crystal, space group, functional, electron effective mass for density of states calculations [mₑ], NC (300 K) [cm^-3], energy offset of the second conduction band from the first [eV], hole eff. mass [mₑ], hole DOS mass mdh [mₑ], 300 K effective density of valence-band states NV [cm^-3]
Ga2TeSeS, Cc, r²SCAN+rVV10, 0.24, 2.9e+18, 0.20, 0.78, 1.1, 2.8e+19